According to r2SCAN+D3(BJ), SSe7TiZr3 (P3m1) (+0.5% equibiaxial strain in (0001)) has a volume per atom of 24.5 Å^3/atom. At the GGA-PBEsol level, FeAl2Si (P63/mmc) shows a mean density of states in a window of roughly ±0.2 eV centred on EF of 0.360 states/eV per atom, a Hill shear modulus of 68.78 GPa, a Young's modulus (Voigt–Reuss–Hill average) of 179.9 GPa, a C11 of 270.4 GPa, a C12 of 190.5 GPa and a C13 of 52.79 GPa. According to r²SCAN, Ca5P8 (C2/m) has a volume per atom of 22.5 Å^3/atom. According to PET-MAD-S 1.6+D3(BJ) (machine-learned potential), AlIn2Sb3 (P3m1) (lattice parameters set to In2GaSb3 values) has a frequency of the lowest Γ-point optical mode (negative values denote imaginary frequencies) of 23.97 cm^-1.